Calculated properties

| Crystal | Space group | Functional | Computed least direct gap [eV] | Computed band gap with spin-orbit coupling [eV] |
|---|---|---|---|---|
| orthorhombic C7H7N3O3 | No. 31 | HSE06 hybrid DFT | 3.42 | 3.42 |
| monoclinic C8H8Br2O2 | No. 14 | HSE06 hybrid DFT | 4.08 | 4.08 |